Calculated properties

Crystal  System  Method  Remark  Result
CSL Σ3 asymmetric tilt grain boundary (44-5)/(-2-27), common axis [1-10], in fcc iridium  -  r2SCAN  not checked against measurements  work of separation, W<sub>sep</sub> 4.57 J/m²
Σ5 (310)[001] symmetric tilt grain boundary in bcc Mo  -  PBEsol  not checked against measurements  work of separation, W<sub>sep</sub> 5.16 J/m²
Σ11 (77-1)/(-5-57)[1-10] asymmetric tilt grain boundary in rock-salt TiN  -  RPBE  not checked against measurements  work of separation, W<sub>sep</sub> 2.88 J/m²
Ti-terminated C49 TiSi2(010) / 8 F atoms per nm² / Si2-terminated C49 TiSi2(010) junction  listed in order from bottom to top, close-packed rows aligned in plane  r2SCAN  this method missed its lab check; an idealized interface; the parted faces rebuild  work of separation at the weakest cut 0.96 J/m²
interlayer of oxygen (27.8 atoms/nm²) sandwiched between Si-terminated (111) surfaces of fluorite-structure CoSi<sub>2</sub>  stacking from bottom to top, close-packed rows parallel, leads aligned  PBEsol  the same calculation in r2SCAN missed its lab check; an idealized interface; the parted faces rebuild; a lower structure may exist  work of separation at the weakest cut 1.06 J/m²
Σ17(530)[001] symmetric tilt grain boundary of fcc copper  -  RPBE  not checked against measurements  work of separation, W<sub>sep</sub> 2.05 J/m²
(501)[010] symmetric tilt grain boundary in WSi<sub>2</sub> with the C11b structure  -  RPBE  not checked against measurements  work of separation, W<sub>sep</sub> 3.31 J/m²
(42-61) twin boundary in hcp ruthenium  -  RPBE  not checked against measurements  work of separation, W<sub>sep</sub> 4.30 J/m²
28.6 O atoms per nm² between two CsCl-type RuAl(110) crystals  listed in order from bottom to top, close-packed rows aligned in plane  r2SCAN  this method missed its lab check; an idealized interface; the parted faces rebuild; a lower structure may exist  work of separation at the weakest cut 2.25 J/m²
hcp Ti (11-25)[1-100] symmetric tilt grain boundary  -  PBEsol  not checked against measurements; a lower structure may exist; the work of separation may be too high; may not be converged; may depend on the cell's size; the boundary is a wide layer  work of separation, W<sub>sep</sub> 4.12 J/m²
Σ25 (534)/[11-2] symmetric tilt boundary in fcc aluminum  -  r2SCAN  not checked against measurements  work of separation, W<sub>sep</sub> 1.47 J/m²
the Σ99 (557)[1-10] symmetric tilt grain boundary in diamond-cubic Si  -  HSE06  not checked against measurements; a lower structure may exist; may depend on the cell's size  work of separation, W<sub>sep</sub> 2.73 J/m²